Computed values

Task: estimate the DFT (LDA) result for trigonal ZrLi2F6 (-0.5% (0001) biaxial strain) (remark: doubtful).
Answer: hole effective mass (harmonic mean over directions) 3.889 m₀

Task: estimate the DFT-r2SCAN result for Th2SbN2 in I4/mmm (-3% biaxial strain in the (001) plane).
Answer: average DOS within approximately ±0.2 eV of the Fermi level 0.168 states/eV per atom, strain energy E_s 26.21 meV atom⁻¹ and average in-plane stress (tensile positive) -6.318 GPa

Q: What does DFT-PBE give for niobium zirconium oxide (NbZr2O6) in Immm (-1.6% (001) biaxial strain)?
A: The mean atomic volume is 10.7 Å³/atom.

Q: What does DFT-PBEsol give for InLi3O2 in R-3m (at 7.5 GPa)?
A: The mean atomic volume is 13.3 Å³/atom.

Q: What does DFT-PBE give for Ag in Fm-3m (+3% uniaxial strain along [110])?
A: The average DOS within approximately ±0.2 eV of the Fermi level is 0.265 states/eV per atom and the average band velocity magnitude at E_F is 14.18 10⁵ m/s.

Task: estimate the DFT-PBEsol result for gallium aluminum nitride (Ga2AlN3) in Imm2 (uniaxial strain ε = -1% along [010]).
Answer: mean atomic volume 11.0 Å³/atom

Task: estimate the DFT-PBEsol result for intermetallic Co6Cu in R-3m (+2% (0001) biaxial strain).
Answer: average DOS within approximately ±0.2 eV of the Fermi level 0.992 states/eV per atom, spin polarization near the Fermi level -68.00 %, largest local spin magnetic moment μ_spin 1.686 Bohr magnetons, strain energy E_s 12.54 meV atom⁻¹ and average in-plane stress (tensile positive) 8.853 GPa

Q: What does PBE+D3(BJ) give for Al4TeSeS2 in P3m1 (uniaxial strain ε = +1% along [11-20])?
A: The hole effective mass (harmonic mean over directions) is 0.303 m₀, the strain energy E_s is 0.580 meV atom⁻¹ and the tension-positive uniaxial stress is 0.836 GPa.

Q: What does DFT-PBE give for W2VCrN4 in Pmm2 (-1% uniaxial strain along [100])?
A: The average DOS within approximately ±0.4 eV of the Fermi level is 0.550 states/eV per atom, the strain energy E_s is 1.500 meV atom⁻¹ and the tension-positive uniaxial stress is -5.034 GPa.

Task: estimate the DFT-PBEsol result for ordered Mg0.5Zn0.5O in P-4m2.
Answer: calculated E_gap 1.88 eV
Experiment gives Mg0.5Zn0.5O (alloy) a band gap of 4.5 eV (film).

Q: What does r²SCANh give for barium zirconium titanium oxide (Ba2ZrTiO6) in P4/mmm (under an applied pressure of 8 GPa)?
A: The calculated minimum direct band gap is 3.755 eV.

Q: What does revPBE give for Cu2ZrP2 in P-3m1?
A: The average DOS within approximately ±0.2 eV of the Fermi level is 0.141 states/eV per atom.

Q: What does DFT-PBEsol give for hafnium zirconium vanadium silicide (HfZrV2Si4) in Pmm2 (with the lattice vectors of HfZrTi2Si4)?
A: The calculated E_gap is 0.00 eV.

Q: What does DFT-PBE give for WMo3S8 in P-6m2 (-2% biaxial strain in the (0001) plane)?
A: The electron band mass is 0.51 m₀.

Task: estimate the DFT-r2SCAN result for ZrTi2CN2 in P3m1.
Answer: average DOS within approximately ±0.2 eV of the Fermi level 0.372 states/eV per atom

Task: estimate the MACE-MPA-0 (machine-learned potential) result for Ta3MnS6 in P63/mcm.
Answer: C44 41.15 GPa, Voigt-Reuss-Hill Poisson ratio ν_VRH 0.115, polycrystalline P-wave velocity 4.036 km/s, shear sound speed (polycrystalline) 2.662 km/s and θ_D from elastic constants 331.6 K